How well do first-principles methods describe Be15Nb6Ni8 (Fm-3m)?

Lattice constant a
- calculated, PBE: 10.71 Å
- expt.: 10.73 Å (G phase, Mg6Cu16Si7 type)